First-principles data

When Ca2HfZrS6 (Pmc21) is calculated with DFT-PBEsol, the volume is 20.8 Å³/atom.
When orthorhombic WHfO4 (tungsten hafnium oxide) (Pmn2_1) is calculated with DFT-PBE, the volume is 12.2 Å³/atom.